First-principles data

r2SCAN+rVV10 gives NaCa4B3N6 in Im-3m a formation energy from the elements of -1.3 eV/atom.

r2SCAN+rVV10 gives Ba5BeB2N6 in P4/mmm a formation energy from the elements of -1.1 eV/atom.

DFT-PBEsol predicts that Ni5AlTe2 in I4/mmm has a formation energy from the elements of -0.2 eV/atom.

DFT-r2SCAN predicts that CsZr9Se12 in P31m (without spin polarization) has a formation energy from the elements of -1.4 eV/atom.